DFT results

Within SevenNet-0 (machine-learned potential), CoIr₃Sb₄Se₄ (R3, #146) is found to have a lowest optical phonon at the zone centre (negative if imaginary) of 59.17 cm⁻¹.
Ca₂MgTe₃ (P-3m1, #164) was studied in r²SCAN, where its formation energy equals -1.59 eV/atom.
Within LDA, Lu3AlN (Pm-3m) is found to have a formation energy of -1.09 eV/atom.
beryllium telluride (F-43m, #216) (under biaxial strain of -1.2% in the (110) plane) was studied in r²SCAN+D3(BJ), where its volume equals 21.8 Å³/atom.